DFT results

At the r2SCAN with spin–orbit coupling level, hole-type charge carriers in 21R-silicon carbide shows a maximum power factor divided by relaxation time at 300 K of 12 ×10¹⁰ W/(m K² s) and a maximum power factor divided by relaxation time at 900 K of 59 ×10¹⁰ W/(m K² s).
At the r2SCAN+rVV10 level, BaAg₂ZrS₄ (I222) shows an Ag RMS displacement per axis at 0 K of 0.054 Å, a Ba RMS displacement per axis at 0 K of 0.043 Å, a Zr RMS displacement per axis at 0 K of 0.043 Å and a S RMS displacement per axis at 0 K of 0.058 Å.
According to r2SCAN+rVV10, Sr₂BiAlSe₅ (Cmc2₁) has a Sr RMS displacement per axis at 298 K of 0.115 Å, a Bi RMS displacement per axis at 298 K of 0.103 Å, an Al RMS displacement per axis at 298 K of 0.102 Å and a Se RMS displacement per axis at 298 K of 0.105 Å.
At the r2SCAN meta-GGA level, Ir₃Au₂In₈ (Cmmm) shows a Vzz at the Au nucleus of 4.18 ×10²¹ V/m², a (Vxx − Vyy)/Vzz at the Au site of 0.06, an Au quadrupolar coupling magnitude of 55.3 MHz and a highest Au NQR frequency of 27.7 MHz.
At the r2SCAN+rVV10 level, oxammite ((NH₄)₂C₂O₄·H₂O) shows a root-mean-square displacement of carbon atoms along a at 298 K of 0.107 Å, a √⟨u_b²⟩ of C at 298 K of 0.122 Å, a r.m.s. amplitude of thermal vibration of C along the c-axis at T = 298 K of 0.141 Å, a root-mean-square displacement of hydrogen atoms along a at 298 K of 0.178 Å, a √⟨u_b²⟩ of H at 298 K of 0.180 Å and a r.m.s. amplitude of thermal vibration of H along the c-axis at T = 298 K of 0.191 Å.
According to r2SCAN with HSE06 band edges, a Gd(Li) center in LiBeN (P2₁/c) (under the most favorable growth conditions for the defect) (remark: further charges may be stable) has a charge-state +2 formation energy (EF at the VB maximum) of -2.41 eV, a charge-state +1 formation energy (EF at the VB maximum) of 0.35 eV and a charge-state 0 formation energy (EF at the VB maximum) of 3.71 eV.
At the r2SCAN meta-GGA level, CsK3Au2H6 (P-3m1) shows an Au quadrupolar coupling magnitude of 1349 MHz and a highest Au NQR frequency of 674 MHz.
According to r2SCAN with spin–orbit coupling, ScCr₂B₆ (P6/mmm) has a chromium orbital moment m_orb for S ∥ c of -0.003 Bohr magnetons and an orbital moment per Cr atom (M ∥ a) of -0.014 Bohr magnetons.
According to r2SCAN with spin–orbit coupling, Co₈Pd (I4/mmm) has a palladium orbital moment m_orb for S ∥ c of 0.027 Bohr magnetons and an orbital moment per Pd atom (M ∥ a) of 0.028 Bohr magnetons.
According to r2SCAN with HSE06 band edges, a C(O) center in La₃BO₃N₂ (Pnma) (Wyckoff position 4c at (0.4, 0.25, 0.42), growth conditions giving the defect its lowest formation energy) has a charge-state +2 formation energy (EF at the VB maximum) of 0.36 eV.
At the HSE06 with spin–orbit coupling level, holes in BaTa2O3(AsO4)2 (R-3m) shows a maximum power factor divided by relaxation time at 600 K of 26 ×10¹⁰ W/(m K² s) and a maximum power factor divided by relaxation time at 900 K of 29 ×10¹⁰ W/(m K² s).
At the r2SCAN meta-GGA level, stannite-type CuZn₂GaS₄ shows a polaron mass for holes of 1.2 m₀.